Computed values

cubic CSe2 (Pa-3)
functional: r²SCAN+rVV10
V/N: 17.2 Å³ per atom

Al5P2Bi3 (Imm2)
functional: MACE-MPA-0 (machine-learned potential)
ΔEf: -0.13 eV per atom